GGA-PBE predicts that a neutral carbon vacancy (V_C) (site 3 of 4) in GeSi4C4Sn in P3m1 (30 atoms per supercell) has a mean outward shift of the defect site's first shell of neighbours of -0.190 Å and a largest shift of a host atom of 0.924 Å. GGA-PBE predicts that a neutral As vacancy (site 2 of 3) in Ga4As3Sb in R3m (32-atom cell) has a mean outward shift of the defect site's first shell of neighbours of -0.160 Å and a largest shift of a host atom of 0.611 Å.